Calculations on Ni2Co3Pd (space group P-6m2) (-1% biaxial strain in the (11-20) plane) with HISS (remark: doubtful: the cell isn't fully relaxed) yield a magnetic moment of 1.33 μB/atom.